Simulation summary

half-Heusler yttrium platinum antimonide, N_Sb defect | HSE06 (remark: further charges may be stable) | (-/0) CTL above the VBM 0.13 eV | (-/0) CTL below the CBM 0.66 eV